Calculated properties

magnesium copper indium selenide (Mg2CuInSe4) (I-42m) | hybrid DFT (HSE06) | theoretical band gap 1.87 eV
La2CuC (Immm) | hybrid DFT (HSE06) | theoretical band gap 0.00 eV
SrZnPtO4 (P2/m) | hybrid DFT (HSE06) | theoretical band gap 3.35 eV
Zr3Ru2NiGa3 intermetallic (P-62m) | hybrid DFT (HSE06) | theoretical band gap 0.00 eV
CaZr2Ir2 intermetallic (I4/mmm), biaxial ε_∥ = +1.5%, (001) plane | hybrid DFT (HSE06) | theoretical band gap 0.00 eV
ordered Ba0.5Ca0.5WO4 (I-4m2) | r2SCAN+rVV10 | theoretical band gap 4.91 eV
ordered Au2AgZn0.5Cd0.5 (I4/mmm) | WC | theoretical band gap 0.00 eV
Hf4 N1 O1 (Cmmm), lattice fixed to that of Hf4CN | LDA (VWN) | theoretical band gap 0.00 eV
platinum copper antimonide (Pt6CuSb) (Fm-3m) | DFT (LDA) | theoretical band gap 0.00 eV
TaMo3 intermetallic (P4/nmm) | DFT (r2SCAN) | theoretical band gap 0.00 eV
cristobalite-type BAsO4 | evGW0@r2SCAN | theoretical band gap 8.37 eV
Li2 Mg1 Se2 Sn1 Te2 (C2) | hybrid DFT (HSE06) | theoretical band gap 2.12 eV